LAK predicts that tetragonal LaRu2Si2 [I4/mmm] has a DOS within ~0.2 eV of EF of 0.412 states/eV per atom.